DFT results

RuFe2Ni (P4/mmm), on the lattice of RuFe2Pt by GGA-PBE (remark: doubtful: it relaxed to a cell whose proportions differ from the given one's by over 8%) → total magnetic moment per atom 1.95 Bohr magnetons per atom
CdZnCrO4 (P4322) by PBE+U → total magnetic moment per atom 0.29 Bohr magnetons per atom